- free-standing puckered monolayer SnSe with two neighboring selenium vacancies in the same atomic plane: r2SCAN+rVV10 (remark: not checked against measurements) binding energy Eb for neutral defects (isolated defects minus complex) 0.29 eV
- L12 NbZn3, (111)-oriented single crystal, current direction [10-1], completely diffuse boundary scattering at the surfaces: r2SCAN + a Boltzmann size-effect model (remark: not checked against measurements; its bulk resistivity comes from a calculation that missed its lab check) thin-film resistivity at 295 K and 5 nm thickness 21.8 μΩ·cm, thin-film resistivity at 295 K and 10 nm thickness 17.2 μΩ·cm, thin-film resistivity at 295 K and 20 nm thickness 14.5 μΩ·cm